cubic Nb3VFe4Sb4 (space group P-43m, cubic) by PET-OMat-S (machine-learned potential) => isotropic average of the lattice thermal conductivity tensor at 300 K 18.29 W/m·K, average lattice thermal conductivity of the isotopically pure crystal at 300 K 18.42 W/m·K
wurtzite MgO (space group P6_3mc, hexagonal) by DFT-r2SCAN => isotropic average of the lattice thermal conductivity tensor at 300 K 111.2 W/m·K, in-plane (⊥ c) lattice thermal conductivity at 300 K 102.9 W/m·K, c-axis lattice thermal conductivity at 300 K 127.9 W/m·K, average lattice thermal conductivity of the isotopically pure crystal at 300 K 123.8 W/m·K [measured: MgO (Fm-3m): thermal conductivity 40 W/(m K) (ceramic, 293 K, dense), thermal conductivity 34.3 W/(m K) (298 K), thermal conductivity 37.7 W/(m K) (298 K)]
rhombohedral NaRhO2 (space group R3m, rhombohedral) by DFT-r2SCAN => isotropic average of the lattice thermal conductivity tensor at 300 K 29.88 W/m·K, in-plane (⊥ c) lattice thermal conductivity at 300 K 40.44 W/m·K, c-axis lattice thermal conductivity at 300 K 8.754 W/m·K, average lattice thermal conductivity of the isotopically pure crystal at 300 K 29.90 W/m·K
orthorhombic Mg3ZnO4 (space group Pmm2, orthorhombic), (001)-plane biaxial strain: +3% by PET-OMat-S (machine-learned potential) => isotropic average of the lattice thermal conductivity tensor at 300 K 14.18 W/m·K, average lattice thermal conductivity of the isotopically pure crystal at 300 K 14.53 W/m·K
AlAs, (001)-plane biaxial strain: +1.5% by PET-OMat-S (machine-learned potential) => isotropic average of the lattice thermal conductivity tensor at 300 K 71.85 W/m·K, in-plane (⊥ c) lattice thermal conductivity at 300 K 72.93 W/m·K, c-axis lattice thermal conductivity at 300 K 69.70 W/m·K, average lattice thermal conductivity of the isotopically pure crystal at 300 K 71.85 W/m·K [measured: unstrained AlAs (F-43m): thermal conductivity 84 W/(m K) (bulk, approximate value), thermal conductivity 0.91 W/(cm K); unstrained AlAs (zincblende, F-43m): thermal conductivity 0.8 W/(cm K)]
α-GeTe (space group R3m) by PET-OMAD-S (machine-learned potential) => isotropic average of the lattice thermal conductivity tensor at 300 K 5.691 W/m·K, in-plane (⊥ c) lattice thermal conductivity at 300 K 5.799 W/m·K, c-axis lattice thermal conductivity at 300 K 5.475 W/m·K, average lattice thermal conductivity of the isotopically pure crystal at 300 K 5.837 W/m·K [measured: thermal conductivity 8 W/(m K) (rhombohedral, 300 K, total, p-type with high carrier concentration), thermal conductivity 8 W/(m K) (300 K), thermal conductivity 7 W/(m K) (300 K)]
chalcopyrite ZnSiP2 (space group I-42d, tetragonal), under uniaxial strain of +1.6% in the [100] direction by PET-OMat-S (machine-learned potential) => isotropic average of the lattice thermal conductivity tensor at 300 K 22.74 W/m·K, in-plane (⊥ c) lattice thermal conductivity at 300 K 22.80 W/m·K, c-axis lattice thermal conductivity at 300 K 22.63 W/m·K, average lattice thermal conductivity of the isotopically pure crystal at 300 K 23.55 W/m·K
orthorhombic Hf2N2S (space group Immm, orthorhombic) by DFT-PBEsol (remark: doubtful: two programs disagree under PBEsol) => isotropic average of the lattice thermal conductivity tensor at 300 K 15.24 W/m·K, average lattice thermal conductivity of the isotopically pure crystal at 300 K 15.40 W/m·K
cubic BeCd3Se4 (space group P-43m, cubic) by PET-OMat-S+D3(BJ) (machine-learned potential) => isotropic average of the lattice thermal conductivity tensor at 300 K 4.912 W/m·K, average lattice thermal conductivity of the isotopically pure crystal at 300 K 5.043 W/m·K
2H-ScCuO2 (space group P6_3/mmc, hexagonal) by DFT-r2SCAN (remark: doubtful: two programs disagree under PBEsol) => isotropic average of the lattice thermal conductivity tensor at 300 K 25.37 W/m·K, in-plane (⊥ c) lattice thermal conductivity at 300 K 22.39 W/m·K, c-axis lattice thermal conductivity at 300 K 31.33 W/m·K, average lattice thermal conductivity of the isotopically pure crystal at 300 K 26.09 W/m·K
AgTlGeSe4 (space group I-4) by PET-OMat-S (machine-learned potential) (remark: doubtful) => isotropic average of the lattice thermal conductivity tensor at 300 K 1.598 W/m·K, in-plane (⊥ c) lattice thermal conductivity at 300 K 1.592 W/m·K, c-axis lattice thermal conductivity at 300 K 1.610 W/m·K, average lattice thermal conductivity of the isotopically pure crystal at 300 K 1.605 W/m·K
montroydite (HgO) (space group Pnma, orthorhombic) by rev-vdW-DF2 (remark: doubtful: two programs disagree under rev-vdW-DF2) => isotropic average of the lattice thermal conductivity tensor at 300 K 3.445 W/m·K, average lattice thermal conductivity of the isotopically pure crystal at 300 K 3.455 W/m·K